Q: What does DFT-PBE give for Sn2GeSiO8 (Cmmm)?
A: The volume per atom is 10.7 Å^3/atom.

Q: What does DFT-PBE give for a sheet of CaZnCl4 (+1.5% biaxial strain in its plane)?
A: The E_strain is 1.760 meV per atom and the mean in-plane stress (σxx + σyy)/2 (negative in compression) is 0.562 N/m.